DFT results

Calculations on Bi_Si in Si-I (charge 0, spin 1/2, about Td symmetry) with PBEsol on HSE06 geometries (remark: the cell is far too small for this state) yield a N↑ − N↓ summed over all Bi atoms of 0.01 electrons and a N↑ − N↓ summed over all Si atoms of 0.99 electrons.

With HSE, we obtain for Bi_Y in cubic Y₂O₃ (charge -1, spin 1/2, on the Y site with 6 O at a mean 2.28 Å, about C3 symmetry) (remark: this charge is never the stable one) a N↑ − N↓ summed over all Bi atoms of 0.46 electrons, a N↑ − N↓ summed over all O atoms of 0.44 electrons and a N↑ − N↓ summed over all Y atoms of 0.10 electrons.